Compound	Space group	Theory	Softest optical mode frequency at q = 0 (negative if unstable) [cm^-1]
TaVMoC₂	R3m	PBEsol	113.1
TiV₅	Cmmm	MEAM (force field)	118.9
TiNb₂Mo	F4̄3m	PBEsol	150.7
Ta₂ReS₅Se	Cm	rVV10	111.7
aluminium thiophosphate	C2/m	PET-OMat-S+D3(BJ) (machine-learned potential)	79.92
Hf₄NbS₁₀	C2/m	rVV10	38.24
Ca3Zn4	Immm	MACE-MPA-0 (machine-learned potential)	59.90
Sr₃In₄Ge₂	C2/m	PET-OMAD-S (machine-learned potential)	48.44